Calculated properties

RPBE ΔSCF on r²SCAN+rVV10 geometries gives a C atom (bonded to O and 2 C; one of 2 alike) of intact adsorbed Ru(acac)3 on bare (110)-oriented molybdenum surface (adsorbed at an areal density of 0.65/nm²) (remark: its lab check passed, but had no case like this; partly dissociated, with a bond stretched by over 18%; at best metastable, as a reacted form is lower; a charge-transfer final state, so the main line may lie higher) a core-level C 1s binding energy (from the Fermi level, calibrated to one measured line) of 285.84 eV. r2SCAN predicts that a He interstitial (He_i) in titanium disilicide (space group Cmcm, No. 63) (lowest-energy site, He coordinated by 5 Si) (remark: rough, from a coarse k-mesh) has a relaxation volume of 8.3 Å³. r²SCAN+rVV10 gives a 6-atom Pd cluster on β-Si3N4(10-10) with 4.5 NH2 and 4.5 NH per nm² (unreacted with the surface) (remark: this method missed its lab check; an atom lies within the surface; a lower flat form between the capping groups may have been missed; the flat form isn't level) an energy of the heaped or upright form less the flat-lying form of -0.84 eV. PBEsol on r²SCAN+rVV10 geometries predicts that a zero-bias MIM junction of FE HfO2(001) (Pca2_1) with Mo(110) on both sides (8 cation planes thick, bcc Mo strained to fit the film, abrupt single-domain model, polarization counted from cubic fluorite, with 1/2 O removed and 1/2 N added for each outermost cation at its top interface, at the bottom electrode) (remark: the same calculation in r2SCAN+rVV10 missed its lab check; includes any change in the interface's bonding) has a change in the electron barrier on polarization switching (pointing away from the electrode minus toward it) of -0.52 eV. PBEsol predicts that indium(III) arsenide (space group F-43m, No. 216) (held under 4 GPa hydrostatic compression) has a lattice constant a of 5.963 Å. In the lab, InAs (sphalerite, F-43m) at ambient pressure shows a = 6.058 Å (298 K). r²SCAN+rVV10 gives the etch step (*O)Si(CH3)3 + HF(g) + H2O(g) → *OH + H2O(g) + SiF(CH3)3(g) (HF breaking the last Si-O back bond, with H2O as the proton's relay) on α-cristobalite SiO2(101) slab terminated by 4.9 single Si–OH groups per nm² of surface (cell area 1.63 nm²) a highest occupied level of the slab (before the step, relative to vacuum) of -7.30 eV, a lowest unoccupied level of the slab (before the step, relative to vacuum) of -1.37 eV and a change in the cell's outward dipole (at the transition state, from the surface before the step) of -0.40 e Å. rev-vdW-DF2//r²SCAN+rVV10 gives the reaction O-SiH3* + H2O → O-SiH2(OH)* + H2 (co-reactant's ligand exchange; following O-H* + SiH3(NiPr2) → O-SiH3* + HNiPr2; the grafted Si is bonded to two O of the surface) on hydroxylated monoclinic HfO2(-111), with 2.3 terminal OH and 2.3 bridging OH per nm² (cell area 1.31 nm²) (remark: r2SCAN+rVV10 missed its lab check on barriers; a higher saddle may lie on the way; the barrier may be largely the molecule's release from another site) an activation barrier (from the adsorbed state) of 1.03 eV and a transition-state energy (relative to the separated reactants) of -0.23 eV. rev-vdW-DF2 gives the reaction Ni(dmap)2* + O* → Ni(CH3N(CH3)CH2C(CH3)O)(dmap)* + OH* on Ni(111) (dmap: 1-dimethylamino-2-propoxide) (remark: this method puts whole depositions too far uphill) a reaction energy (each species adsorbed separately) of -0.20 eV. r²SCAN+rVV10//rev-vdW-DF2 predicts that the reaction Ru(hfac)2(CO)2* + H* → Ru(hfac)(CO)2* + Hhfac* on Ru(0001) precovered with 5.0 H per nm² (1.59 nm² cell, Hhfac: hexafluoroacetylacetone (enol), hfac: hexafluoroacetylacetonate) (remark: the same calculation in rev-vdW-DF2 missed its lab check on clean surfaces' barriers; the layer rearranges into a higher form than its reference, and a lower one may exist; the search may have missed a lower arrangement of the layer; DFT didn't follow the whole path) has an activation barrier from the separately adsorbed reactants of 1.33 eV. B3LYP-D4/C-PCM gives TS2 of the aqueous SiF3-N(CH3)2 + HF + H3O⁺ reaction (Si–N cleavage, cluster model of SiCN) (3 further explicit waters, etchant at 1 mol/L, its parts already together, associative path; at this point: Si-O forms) a Si-N distance (bond to the leaving group) of 1.940 Å, a magnitude of the imaginary frequency of 68 cm-1, a Si-O distance (forming bond) of 2.813 Å and an angle between the forming bond and the bond to the leaving group of 80 degrees. RPBE//r²SCAN+rVV10 gives the reaction O-H* + O-Ta(NtBu)(NEt2)2* → (O)2Ta(NtBu)(NEt2)* + HNEt2 (later ligand exchange; following O-H* + Ta(NtBu)(NEt2)3 → O-Ta(NtBu)(NEt2)2* + HNEt2; the grafted Ta is bonded to two O of the surface) on amorphous InGaZnO4 with a surface OH concentration of 6.9 per nm² (1.16 nm² supercell) (remark: not checked against measurements; one patch of a glass that a learned potential made) a reaction energy (to the separated products) of -0.37 eV, a reaction energy (to the adsorbed products, before desorption) of 0.76 eV and a desorption energy of the gaseous product of -1.13 eV. r²SCAN on HSE06 geometries gives a pair made of S on the N site and Ti on the Al site (S_N–Ti_Al) in wurtzite aluminum nitride (charge +1, spin 1/2, about Cs symmetry, nucleus: Al with 4 N at 1.85 to 1.94 Å, 2.72 Å from the atom with the most spin) (remark: the sign means little, as η is near 1) a quadrupole coupling eQVzz/h of ²⁷Al of -6.36 MHz. r²SCAN+rVV10 gives perovskite CaTiO3 with 2 Er for Ti and 1 O vacancy in 8 formula units (lowest arrangement found, stress-free, space group P1) (remark: not checked against measurements) a mean bond length of Ca of 2.441 Å, a shortest bond of Ca of 2.237 Å, an effective coordination number of Ca of 6.7, a largest displacement of Ca from its ideal site of 0.45 Å, a mean bond length of Ti of 1.913 Å and a shortest bond of Ti of 1.829 Å. HSE06 predicts that interstitial O in the SiO2/Si(110) interface region (3.2 Å into the amorphous SiO2 from interface 1, bonded to 2 Si at charge 0, bonded to 1 H + 1 Si at charge -2) (remark: one site in one model; its rebonding leaves an atom further out short of a bond; the defect moves or rebonds away from this site; not converged with the cell's size; this method missed its lab check) has an effective correlation energy U (charge -1) of -0.57 eV. HSE06 predicts that an Ar interstitial (Ar_i) in ordered PbZr0.5Ti0.5O3 (space group R3m, No. 160) (remark: the guest may have taken a host atom's site; this charge state isn't settled) has a distance from the Ar atom to its nearest neighbour, Pb (charge +2) of 2.72 Å. PBEsol ΔSCF on r²SCAN+rVV10 geometries gives a C atom (bonded to 2 H, C and S) of intact adsorbed BuSH on ZrO2(-111) (monoclinic, clean surface) (adsorbed at an areal density of 0.75/nm²) (remark: not checked against measurements; at best metastable, as a reacted form is lower) a core-level C 1s binding-energy shift (relative to C bonded to 2 H, C and S in gaseous BuSH) of -0.66 eV.